Calculated properties

According to HSE06 + spin-orbit coupling, the GaSb0.25As0.75/Al0.625Ga0.375As0.75Sb0.25 heterojunction, strained to GaAs (001) has a conduction band offset ΔEc (positive if lower in GaSb0.25As0.75) of 0.193 eV, a valence band offset ΔEv (positive if lower in Al0.625Ga0.375As0.75Sb0.25) of 0.285 eV, a calculated band gap of GaSb0.25As0.75 of 0.941 eV and a calculated band gap of Al0.625Ga0.375As0.75Sb0.25 of 1.420 eV.

At the r2SCAN+rVV10 level, the Os(0001)/molybdenum disilicide-type WSi2(101) interface (remark: this method failed its lab check) shows an ideal work of separation (W_sep) of 4.71 J/m^2, a metal–substrate work of adhesion Wa (not exceeding 2σ_metal) of 4.71 J/m^2 and an angle of contact of 73 deg.

According to r2SCAN meta-GGA, a crystalline HfNbC2 electrode on amorphous HfO2, interfacial oxygen 2 nm⁻² (remark: a learned potential made the glass) has a work function of the metal surface exposed by separating the interface of 5.520 eV and a work of separation W_sep without relaxation of 3.686 J/m^2.

According to r2SCAN+rVV10, Ru(0001) on HfO2(001) (tetragonal zirconia structure) (remark: this method failed a lab check: a work of adhesion's change between two substrates) has an ideal work of separation (W_sep) of 1.56 J/m^2, a metal–substrate work of adhesion Wa (not exceeding 2σ_metal) of 1.56 J/m^2 and an angle of contact of 121 deg.

According to r2SCAN+rVV10, P42/nmc ZrO2(100) on P-3m1 ThCu2P2(0001) has a separation work of 1.18 J/m^2, a shortest nearest-neighbour distance across the interface of 2.04 angstrom and an interfacial dipole shift of -0.96 eV.

At the r2SCAN meta-GGA level, Zr2Cu/AlGaN2(000-1) shows an energy per unit interface area of -1.07 J/m^2.

According to r2SCAN+rVV10, α2-Ti3Al(0001) on a β-Zr2N2S(0001) substrate (remark: this method failed a lab check: work of separation) has a separation work of 3.43 J/m^2.

At the r2SCAN with HSE06's opening level, amorphous SiO2/largely crystalline HfO2 with a mixed oxide layer of 75% Li and 25% Pr (remark: a learned potential made the glass; 4f levels left out) shows a calculated Eg(slab) of 4.968 eV.